DFT results

rev-vdW-DF2 run on OH adlayer on Al-terminated Al3Ta(110), lateral cell area: 1.4 nm² (remark: not checked against measurements; the surface itself rearranges; may be far too high, as forms that rebuild the surface were set aside) finished: mean formation energy per adsorbate (12.9 per nm², against H2O(g) and H2(g)) = -1.46 eV
hybrid DFT (HSE06) run on Si dangling bond with two Si and one O back bonds near the Si(001)/HfSiO4 interface, 0.6 Å into the Si from interface 2, the lower (001) face of Si against HfSiO4, total charge 0, reaction: Si• + H2 → Si-H + H (remark: one path at one site in one model; the released atom ends up bonded, not free; this method missed its lab check) finished: forward barrier = 0.79 eV, reverse barrier = 1.18 eV, reaction energy (final less initial state) = -0.39 eV
CCSD(T)//ωB97X-D3(BJ) run on the gas-phase ion-pair formation e⁻ + AlMe(AsH3) → Al(AsH3)⁺ + CH3⁻ + e⁻ (remark: not checked against measurements) finished: thermochemical threshold energy at 0 K = 8.29 eV
DFT-PBEsol run on polar Pca2₁ orthorhombic Hf0.25Zr0.75O2, zero external stress, single Zr24Hf8O64 SQS cell, lowest-lying free (unconstrained) switching path found, 32-f.u. cell (remark: not checked against measurements; its saddle is one of uniform reversal) finished: switching barrier = 49.3 meV per formula unit
transition-state theory on HSE06-D3(BJ)//r2SCAN+rVV10 run on amorphous TiO2 with 4.1 OH per nm², reaction OH* + Hacac → acac* + H2O (Hacac = acetylacetone (enol)), 1.46 nm² cell, gas at 10 Pa (remark: not checked against measurements; one patch of a glass that a learned potential made; with estimated vibrations) finished: Arrhenius activation energy of desorption of the gaseous product (250 °C) = 1.07 eV, log10 of the rate constant of desorption of the gaseous product in s⁻¹ (250 °C) = 6.0
r2SCAN+rVV10 run on a 2-atom W cluster on Si(111), with one CH3 on each top Si atom, lowest flat-lying form finished: shortest W-W distance within the cluster = 2.11 Å, shortest distance to a surface H atom = 2.42 Å, net Bader charge on the cluster = 0.07 e, net Hirshfeld spin moment on the cluster = 0.1 μB, adhesion energy against the free cluster frozen in this shape (positive if bound) = 0.50 eV
LDA on r2SCAN+rVV10 geometries run on a free-standing (110) film of 8 cation layers cut from monoclinic (P21/c) ZrO2, with 2 H2O taken up on each face per 39 Å² cell (remark: the same calculation in r2SCAN+rVV10 missed its lab check) finished: surface energy (mean of both faces, relative to the crystal and free H2O at 0 K) = 0.04 J/m², energy change from the bare film (per H2O taken up, negative if favorable) = -1.838 eV
DFT-PBEsol run on B interstitial located at the Sigma 5 (210)[001] symmetric tilt boundary in fluorite NiSi2, solute concentration at the boundary of 1 atom/1.30 nm² (remark: not checked against measurements; the fracture surfaces are metastable; the cut leaves faces that lie above the crystal's plain ones) finished: Rice-Wang change in the work of separation per solute atom (negative if embrittling) (solute left where the cleavage finds it) = 0.29 eV
RPBE//rev-vdW-DF2 run on an adlayer of SiCl on Ni(111), 0.85 nm² cell (remark: not checked against measurements; a forced packing, past saturation; lies above a mixture of thinner and denser layers in rev-vdW-DF2) finished: mean formation energy per adsorbate (11.8 per nm², against SiH4(g), HCl(g) and H2(g)) = -0.43 eV
DFT-PBEsol run on Σ5 (430)/(100)[001] asymmetric tilt grain boundary in rock-salt TiN (remark: not checked against measurements) finished: work of separation = 2.06 J/m²
DFT (r2SCAN) run on GaAs (F-43m, #216), ordered alloy with P substituting for 1 of 4 As atoms, neutral Ga4As3P supercell, space group P-43m finished: mean lattice constant a (of the host's cell) = 5.615 Å, volume change per P atom (from the pure host) = -5.3 Å³
rev-vdW-DF2 run on CHCHCC* on Al-terminated Al3Ti(110) (remark: this method missed its lab check) finished: formation energy (against CH4(g) and H2(g)) = 5.31 eV